Simulation summary

## barytocalcite BaCa(CO3)2, n-type conduction
r2SCAN + spin-orbit coupling results
Seebeck coefficient at 600 K and a carrier concentration of 1e+18 cm⁻³: -700 uV/K
Seebeck coefficient at 600 K and a carrier concentration of 1e+19 cm⁻³: -502 uV/K
Seebeck coefficient at 600 K and a carrier concentration of 1e+20 cm⁻³: -307 uV/K
Seebeck coefficient at 600 K and a carrier concentration of 1e+21 cm⁻³: -129 uV/K

## PbNb3S6 [P6_3/mcm], valence-band holes
HSE06 + spin-orbit coupling results
Seebeck coefficient at 600 K and a carrier concentration of 1e+18 cm⁻³: 23 uV/K
Seebeck coefficient at 600 K and a carrier concentration of 1e+19 cm⁻³: 23 uV/K
Seebeck coefficient at 600 K and a carrier concentration of 1e+20 cm⁻³: 23 uV/K
Seebeck coefficient at 600 K and a carrier concentration of 1e+21 cm⁻³: 18 uV/K

## Cs2SiS3 [C2/m], valence-band holes
r2SCAN + spin-orbit coupling results
remark: The holes are so heavy that they may hop rather than move in bands, which the calculation assumes
Seebeck coefficient at 600 K and a carrier concentration of 1e+18 cm⁻³: 774 uV/K
Seebeck coefficient at 600 K and a carrier concentration of 1e+19 cm⁻³: 576 uV/K
Seebeck coefficient at 600 K and a carrier concentration of 1e+20 cm⁻³: 377 uV/K
Seebeck coefficient at 600 K and a carrier concentration of 1e+21 cm⁻³: 178 uV/K

## TiS3 [P2_1/m], n-type conduction
HSE06 + spin-orbit coupling results
Seebeck coefficient at 600 K and a carrier concentration of 1e+18 cm⁻³: -602 uV/K
Seebeck coefficient at 600 K and a carrier concentration of 1e+19 cm⁻³: -404 uV/K
Seebeck coefficient at 600 K and a carrier concentration of 1e+20 cm⁻³: -213 uV/K
Seebeck coefficient at 600 K and a carrier concentration of 1e+21 cm⁻³: -71 uV/K

## NbOF3 [Cmcm], n-type conduction
HSE06 + spin-orbit coupling results
Seebeck coefficient at 600 K and a carrier concentration of 1e+18 cm⁻³: -638 uV/K
Seebeck coefficient at 600 K and a carrier concentration of 1e+19 cm⁻³: -440 uV/K
Seebeck coefficient at 600 K and a carrier concentration of 1e+20 cm⁻³: -242 uV/K
Seebeck coefficient at 600 K and a carrier concentration of 1e+21 cm⁻³: -64 uV/K

## CaBO2(OH) [P21/c], electrons
HSE06 + spin-orbit coupling results
Seebeck coefficient at 600 K and a carrier concentration of 1e+18 cm⁻³: -499 uV/K
Seebeck coefficient at 600 K and a carrier concentration of 1e+19 cm⁻³: -303 uV/K
Seebeck coefficient at 600 K and a carrier concentration of 1e+20 cm⁻³: -128 uV/K

## ZnPdPt2O6 [Cmmm], electrons
r2SCAN + spin-orbit coupling results
remark: The undoped crystal's own electrons and holes change the coefficient by 10 μV/K or more up to 10¹⁹ per cm³ at 900 K, and the second set's often at heavier doping and lower temperature too. Those values, of which some even have their sign reversed, hang on the gap, and on giving electrons and holes the same relaxation time. r2SCAN usually makes a gap too narrow. HSE06 gives these bands a gap of 2.18 eV
Seebeck coefficient at 600 K and a carrier concentration of 1e+18 cm⁻³: -772 uV/K
Seebeck coefficient at 600 K and a carrier concentration of 1e+19 cm⁻³: -580 uV/K
Seebeck coefficient at 600 K and a carrier concentration of 1e+20 cm⁻³: -382 uV/K
Seebeck coefficient at 600 K and a carrier concentration of 1e+21 cm⁻³: -192 uV/K

## Ba2OBr2 [Ibam], valence-band holes
r2SCAN + spin-orbit coupling results
Seebeck coefficient at 600 K and a carrier concentration of 1e+18 cm⁻³: 782 uV/K
Seebeck coefficient at 600 K and a carrier concentration of 1e+19 cm⁻³: 584 uV/K
Seebeck coefficient at 600 K and a carrier concentration of 1e+20 cm⁻³: 386 uV/K
Seebeck coefficient at 600 K and a carrier concentration of 1e+21 cm⁻³: 196 uV/K

## RbSb4F13 [I4/m], holes
HSE06 + spin-orbit coupling results
remark: The holes are so heavy that they may hop rather than move in bands, which the calculation assumes
Seebeck coefficient at 600 K and a carrier concentration of 1e+18 cm⁻³: 806 uV/K
Seebeck coefficient at 600 K and a carrier concentration of 1e+19 cm⁻³: 608 uV/K
Seebeck coefficient at 600 K and a carrier concentration of 1e+20 cm⁻³: 410 uV/K
Seebeck coefficient at 600 K and a carrier concentration of 1e+21 cm⁻³: 215 uV/K

## BaTiTeO6 [P312], n-type conduction
HSE06 + spin-orbit coupling results
Seebeck coefficient at 600 K and a carrier concentration of 1e+18 cm⁻³: -595 uV/K
Seebeck coefficient at 600 K and a carrier concentration of 1e+19 cm⁻³: -398 uV/K
Seebeck coefficient at 600 K and a carrier concentration of 1e+20 cm⁻³: -211 uV/K
Seebeck coefficient at 600 K and a carrier concentration of 1e+21 cm⁻³: -65 uV/K

## ThGa2 [I4_1/amd], n-type conduction
r2SCAN + spin-orbit coupling results
remark: The undoped crystal's own electrons and holes change the coefficient by 10 μV/K or more up to 10²⁰ per cm³ at 300 K, up to 10²¹ at 600 K and up to 10²¹ at 900 K, and the second set's often at heavier doping and lower temperature too. Those values, of which some even have their sign reversed, hang on the overlap, and on giving electrons and holes the same relaxation time. r2SCAN can close a real gap. HSE06 gives these bands no gap
Seebeck coefficient at 600 K and a carrier concentration of 1e+18 cm⁻³: 5 uV/K
Seebeck coefficient at 600 K and a carrier concentration of 1e+19 cm⁻³: 3 uV/K
Seebeck coefficient at 600 K and a carrier concentration of 1e+20 cm⁻³: -24 uV/K
Seebeck coefficient at 600 K and a carrier concentration of 1e+21 cm⁻³: -93 uV/K

## AgCuCdSiTe4 [I-4], valence-band holes
HSE06 + spin-orbit coupling results
Seebeck coefficient at 600 K and a carrier concentration of 1e+18 cm⁻³: 542 uV/K
Seebeck coefficient at 600 K and a carrier concentration of 1e+19 cm⁻³: 346 uV/K
Seebeck coefficient at 600 K and a carrier concentration of 1e+20 cm⁻³: 166 uV/K
Seebeck coefficient at 600 K and a carrier concentration of 1e+21 cm⁻³: 68 uV/K